{"formula": "Cu2 Hf1 Rb2 Te4", "sg": "#132", "xc": "GLLB-SC", "calculated E_g,dir − E_g (GLLB-SC) [eV]": 0.23}
{"formula": "cubic rubidium cadmium fluoride", "xc": "GLLB-SC", "calculated E_g,dir − E_g (GLLB-SC) [eV]": 1.60}
{"formula": "defect chalcopyrite cadmium indium telluride", "xc": "GLLB-SC", "calculated E_g,dir − E_g (GLLB-SC) [eV]": 0.00}
{"formula": "Ge2 N8 Si1 Ti1 Zn4", "sg": "#3", "xc": "GLLB-SC", "calculated E_g,dir − E_g (GLLB-SC) [eV]": 0.23}
{"formula": "thallium bismuth sulfide", "sg": "#166", "xc": "GLLB-SC", "calculated E_g,dir − E_g (GLLB-SC) [eV]": 0.00}
{"formula": "Br9 Ca1 Cs3 Sn2", "sg": "#46", "xc": "GLLB-SC", "calculated E_g,dir − E_g (GLLB-SC) [eV]": 0.00}